First-principles data

compound  space group  theory  result
PtSnSe  Pca21  DFT (r2SCAN)  density 10.35 g/cm³; energy above competing phases -99 meV/atom; cohesive energy 4.46 eV/atom
U2Fe2C3  C2/m  DFT (r2SCAN)  shear modulus 112 GPa; Young's modulus 264 GPa
AlCuAgLiSe4  I-4  r2SCAN+rVV10  density 4.79 g/cm³; energy above competing phases 126 meV/atom; cohesive energy 3.51 eV/atom; states at Fermi level 0.74 per eV per atom
MoZn3O6  R3  r2SCAN+U  shear modulus 34 GPa; Young's modulus 92 GPa